Formula & Space group & System & Theory & Result \\
\hline
Y4CoPtPd & P2/m & - & r2SCAN & E$_{form}$ -0.64 eV/atom \\
AlGa3AsSb3 & P3m1 & -2% biaxial strain in the (0001) plane & PET-OMat-S (machine-learned potential) & total energy per atom referenced to zero strain 8.482 meV/atom; direction-averaged in-plane stress σ$_{ip}$ (positive for tension) -2.429 GPa \\